- α-Al2O3(1-102) after hydroxylation, with 4.1 OH/nm² in terminal and 4.1 OH/nm² in bridging positions, S atom (in SH; bonded to H, and to Al of the surface; accepting an H bond from O) of reacted H2S (split into SH (on Al) and H (on O)), coverage 0.82 per nm²: r2SCAN+rVV10 (remark: other products may be lower) S–H bond length 1.35 Å, S–Al bond length to the surface 2.35 Å, H···A hydrogen-bond length (accepted from O) 2.12 Å, z − z(top heavy atom of the adsorbate-free surface) 0.6 Å